First-principles data

We ran the study of a defect (r2SCAN+rVV10, against HSE06's band edges) on Mg in an interstitial position (Mg$_{\mathrm{i}}$) in Bi$_{4}$Te$_{3}$Se$_{3}$ (R3m, no. 160) and found that its defect formation energy at mid-gap under the most favorable growth conditions is 0.41 eV and its interstitial formation energy at mid-gap (elemental reference) is -1.81 eV.
We ran r2SCAN+rVV10 on Cu$_{3}$MnTe$_{4}$ (P$\bar{4}$3m, no. 215) and found that its E$_{form}$ is -0.2 eV/atom.
When AlTaO$_{4}$ (aluminum tantalate) (Cmmm, no. 65) is calculated with DFT-HSE06, the theoretical bandgap is 3.5 eV.
We ran r2SCAN+rVV10 on a (101)-oriented surface of CuBe$_{2}$GaSe$_{4}$ (I$\bar{4}$2m, no. 121) and found that its surface energy per unit area is 0.7 J/m^2.